Calculated properties

1. ZrGa2Al3, (001)-cut slab, ~12 Å thick, indexed on the ordered crystal's axes, outermost Al replaced by In: N12 work function 3.66 eV